First-principles data

| Compound | Symmetry | Method | Result |
|---|---|---|---|
| triclinic Fe3Mg3O12Ti2 | P1 | r²SCAN | largest atom-resolved magnetic moment 3.74 μ_B; magnetic polarization J 0.69 T |
| K2CoI3F | C2/m | the learned potential PET-OMATPES, at its own relaxed structure and not DFT's | volume after relaxation with a machine learning potential 37.98 Å^3/atom; E_f (MLIP energies, MLIP-relaxed geometries) -1.518 eV atom⁻¹; ML-potential decomposition energy (negative if stable, all structures relaxed with the same potential) 45 meV per atom |